Computed values

formula & space group & system & method & remark & result & observed \\
\hline
gas-phase reaction Ti(OMe)4 → Ti(OMe)3 + OMe & - & - & r2SCAN-D4//PBE0-D3(BJ) & not checked against measurements & BDE_298 392.0 kJ mol⁻¹ & - \\
TiBr_ads → Ti_ads + Br_ads on the Si termination of C49-TiSi$_2$(021) (unit cell with a < c < b) & - & - & rev-vdW-DF2 & the surface itself rearranges & Ti-Br bond length in the transition state (breaking bond) 2.99 Å; transition-state imaginary-mode wavenumber with immobile slab atoms, sign dropped 49 1/cm; net Bader charge on the adsorbate in the activated complex 0.40 e; ZPVE correction to the forward barrier height -0.01 eV & - \\
free-standing Hf$_{0.5}$Zr$_{0.5}$O$_2$ slab (parent phase: monoclinic P21/c, orientation: ($\bar{1}$01), cation layers: 8) & - & 1 additional O incorporated as peroxide at each surface, cell area 35 Å², Hf and Zr on alternating atomic planes & r2SCAN+rVV10 & not checked against measurements & average M–O_2c bond length at the lower-vacuum-level surface 1.99 Å; mean Bader partial charge of O with cation coordination number 2 at the lower-vacuum-level termination -1.23 e; average M–O_3c bond length at the lower-vacuum-level surface 2.07 Å; mean Bader partial charge of O with cation coordination number 3 at the lower-vacuum-level termination -1.30 e; mean bond length of peroxide O bound to 2 cations (at the face with the lower vacuum level) 2.21 Å; mean Bader charge of peroxide O bound to 2 cations (at the face with the lower vacuum level) -0.69 e & - \\
the gas-phase dissociative ionization e⁻ + HfF(NMe2)2 → HfF(NMe2) + NMe2⁺ + 2 e⁻ & - & - & r2SCAN-D4//ωB97X-D3(BJ) & not checked against measurements; a ground state's spin is unsure; the ion is taken intact, though it has a lower isomer & thermochemical onset at 0 K 12.70 eV & - \\
CF$_2$Cl⁺ + Br + 2e⁻ channel in electron ionization of gaseous CF$_2$ClBr & - & - & r2SCAN-D4//ωB97X-D3(BJ) & - & thermochemical onset at 0 K 11.22 eV & - \\
PtSi & Pnma & (100) surface, outer planes as cut: Si/Pt2/Si/Si at depths of 0.0/1.0/2.0/2.8 Å, axes: 5.7 × 3.6 × 6.0 Å & rev-vdW-DF2 & not checked against measurements & workfunction 5.16 eV & PtSi (Pnma): work function = 5.4 eV (approximate mid-value of reported values) \\
Cu & Fm-3m & r2SCAN structure & PBEsol + Boltzmann transport with a constant mean free path & not checked against measurements & three-axis average of the transverse orbital MR at a field-mean free path product of 100 T nm 0.027 %; three-axis average of the transverse orbital MR at a field-mean free path product of 1000 T nm 2.0 %; relative resistivity change from orbital motion in a longitudinal magnetic field, averaged over three axes at Bℓ = 100 T nm 0.063 %; relative resistivity change from orbital motion in a longitudinal magnetic field, averaged over three axes at Bℓ = 1000 T nm 4.7 % & - \\
t-HfO$_2$ (space group P42/nmc) co-doped with 3.12% La and 3.12% Gd on cation sites plus 1.56% compensating V_O per O site & - & 0 GPa, Hf$_{30}$LaGdO$_{63}$ quasirandom supercell, single configuration & DFT-HSE06 & not checked against measurements; the tetragonal cell is distorted, and is tetragonal only on average & average ion-clamped dielectric constant ε$_∞$ 4.40 & - \\
the gas-phase dissociation RuO2H → Ru(O)H + O & - & - & PBE0-D3(BJ)//ωB97X-D3(BJ) & not checked against measurements & BDE(0 K) 4.89 eV & - \\
a-SiO$_2$ with a surface OH coverage of 4.1 per nm² & - & reaction O-H* + TaCl5 → O-TaCl4* + HCl, 1.45 nm² periodic slab, gas held at 10 Pa & transition-state theory on rev-vdW-DF2//r2SCAN+rVV10 & this method missed its lab check on sticking probabilities; a lower path may exist; one patch of a glass that a learned potential made; the saddle may be that of another motion; the slab has a lower form & log10 of the site-normalised net rate (s⁻¹) at 150 °C, parallel reactions not considered 4.0; log10 of the site-normalised net rate (s⁻¹) at 250 °C, parallel reactions not considered 3.7; log10 of the site-normalised net rate (s⁻¹) at 350 °C, parallel reactions not considered 3.4; log10 of the site-normalised net rate (s⁻¹) at 450 °C, parallel reactions not considered 3.1 & - \\
reaction Ti(N(CH3)2)2(C2H4)Cl* → Ti(N(CH3)2)2Cl* + C2H4* on Al-terminated Al3Ti(110) & - & - & optB88-vdW//rev-vdW-DF2 & this method puts whole depositions too far uphill & reaction energy at infinite separation of the adsorbed species -0.13 eV & - \\
CoSi$_2$(111) (bare, Si-Co-Si termination) & - & surface Si atom (bonded to 3 Co and 3 Si, and to C of the adsorbate; level with the adsorbate-free surface's top heavy atom) beside reacted ZnEt2 (split into C2H5Zn (on Co and Si) and C2H5 (on Si)), adsorbate coverage of 0.91 per nm² & r2SCAN on r2SCAN+rVV10 geometries & other products may be lower & initial-state Bader charge of Si (no core hole) 1.01 e; atoms-in-molecules (AIM) charge on Si with the core vacancy present and its charge counted -0.05 e & - \\
amorphous HfO2 and amorphous SiO2 between TiN(001) electrodes with 1.7 more O per nm² & - & added O atom (bonded to 1 Ti at 1.70 Å and 1 Si at 1.81 Å with an angle of 160°; 2.0 Å into the amorphous SiO2 from the electrode's outer plane) at interstitial O (2.0 Å into the amorphous SiO2 from the electrode's outer plane) in a stack & r2SCAN ΔSCF & atoms' shifts narrowly missed their lab check; one small model of the interface; the oxide's binding energies are probably too high & oxygen 1s photoelectron binding energy E$_b$ below the Fermi level, calibrated to one experimental reference line 529.60 eV & - \\
decomposition of surface-bound Co(PF$_2$) to Co* and PF$_2$* on Al/Co-terminated CoAl (110) & - & - & optB88-vdW//rev-vdW-DF2 & the same calculation in rev-vdW-DF2 missed its lab check & barrier height from the adsorbed reactant to the transition state 0.12 eV & - \\
CH$_3$CH(CH$_3$)O(ads) layer on TiSi(210) (Si-term., b < c < a) & - & A = 0.97 nm² & r2SCAN+rVV10//rev-vdW-DF2 & not checked against measurements; the surface itself rearranges; at best metastable in rev-vdW-DF2; a forced packing, past saturation & adlayer energy of formation normalized per adsorbate, 7.2 adsorbates per nm², reference gases CH$_4$, H$_2$O and H$_2$ 2.28 eV & - \\
wurtzite GaN & P63mc & interstitial C & DFT-r2SCAN & - & d$_{NN}$(C–N) at q = +4 1.22 Å; d$_{NN}$(C–N) at q = +2 1.18 Å; d$_{NN}$(C–N) at q = +1 1.24 Å; d$_{NN}$(C–N) at q = -1 1.39 Å & - \\